- amorphous SiO2 with a surface F coverage of 4.1 nm⁻², etch step (*O)2SiF2 + ClF3(g) → (*O)SiF3 + *OClF2 (ClF3 breaking the Si-O back bond), central Si with r(Si–F) = 1.56, 1.58 Å and r(Si–O) = 1.60, 1.61 Å before reaction, scissile bond 1.61 Å, A_cell = 1.45 nm²: rev-vdW-DF2//r2SCAN+rVV10 (remark: r2SCAN+rVV10 missed its lab check on barriers; a lower path may exist; one patch of a glass that a learned potential made; one site of one small amorphous model; the surface is metastable, as it has a lower form) reaction barrier measured from the adsorbed initial state 0.80 eV, TS energy relative to isolated reactants 0.37 eV, reverse barrier height 0.55 eV, overall Ea (max. rise from any state to a later state) 0.80 eV